First-principles data

formula; system; method; remark; result
C on O's site with added H near the interface of amorphous Al2O3 on amorphous InGaZnO4; 6.3 Å into the amorphous InGaZnO4 from interface 2; HISS; "one site in one model; a metastable level in HSE06; includes a wider rearrangement of the stack; its depth differs with its charge; the same calculation in HSE06 missed its lab check"; "+3/+2 trap level above the valence band edge of amorphous InGaZnO₄ 2.46 eV; +2/+1 trap level above the valence band edge of amorphous InGaZnO₄ 2.24 eV"
interstitial-type O defect near the boundary of non-crystalline HfO₂ on non-crystalline InGaZnO₄; d = 3.8 Å from interface 1 into the a-HfO₂, bonded to 3 Hf (charge +2), bonded to 1 Ga, 2 Hf and 1 In (charge -2); HISS; "one site in one model; a metastable level in HSE06; the defect moves or rebonds away from this site; not converged with the cell's size; the same calculation in HSE06 missed its lab check"; +2/+1 trap level above the valence band edge of amorphous InGaZnO₄ 2.50 eV
interstitial O near the a-SiO₂/a-InGaZnO₄ interface (model 2); site in a-SiO₂ at 1.9 Å from interface no. 2, bound to 1 O in the +1 state and to 1 In plus 1 Si in the -2 state; HISS; "one site in one model; the same calculation in HSE06 missed its lab check"; +1/0 trap level above the valence band edge of amorphous InGaZnO₄ 2.00 eV